Task: estimate the r2SCAN+rVV10 result for As3N [#166].
Answer: calculated band gap 0.00 eV

Q: What does r²SCAN give for CuScO2 [#33]?
A: The average screening contribution to the O 1s shift is 1.18 eV.

Task: estimate the r2SCAN+U result for LaCu2O4 [Pmmm].
Answer: atomic volume 13.4 Å³ per atom

Task: estimate the HSE06 result for AgCu2Sc3TeSe5 [P31m].
Answer: calculated minimum vertical gap between the valence and conduction bands 2.21 eV

Task: estimate the r2SCAN+rVV10 result for Sr2PrY2As4Br [#166].
Answer: density 5.18 g/cm3

Q: What does r2SCAN+rVV10 give for the (110) facet of LiAgPbSiS4 [#82]?
A: The surface energy per unit area is 0.56 J/m².

Q: What does r²SCAN give for La2BeGeO6 [#5]?
A: The net spin moment is 0.00 μB/atom.

Task: estimate the r²SCAN result for Ni3P [#62].
Answer: shear modulus G 69 GPa and Young's modulus E 186 GPa